{"formula": "amorphous indium gallium zinc oxide with an atomic ratio of In:Ga:Zn = 1:3:2", "case": "Zn atom (bonded to 4 O; 3.91 Å from the defect) at interstitial H (charge -1; as H on metal; nearest metals In at 1.8 Å, In at 2.3 Å, Ga at 2.4 Å, Ga at 2.7 Å and Ga at 3.1 Å)", "xc": "LAK on r2SCAN geometries", "remark": "such values missed their lab check; a learned potential made the glass; usually not the lowest form at this charge; includes a lasting rearrangement of the glass; the sign means little, as η is near 1", "C_Q(⁶⁷Zn) [MHz]": -24.0}
{"formula": "a-GaZnO (Ga:Zn = 1:1)", "case": "Zn atom (bonded to 4 O; 3.66 Å from the defect) at an O vacancy holding one H (charge +1; as H on metal; the missing O was bonded to 1 Ga and 3 Zn; nearest metals Ga at 1.9 Å, Zn at 2.1 Å, Zn at 2.7 Å, Ga at 2.8 Å and Zn at 3.1 Å)", "xc": "LAK on r2SCAN geometries", "remark": "such values missed their lab check; a learned potential made the glass; the sign means little, as η is near 1", "C_Q(⁶⁷Zn) [MHz]": 14.9}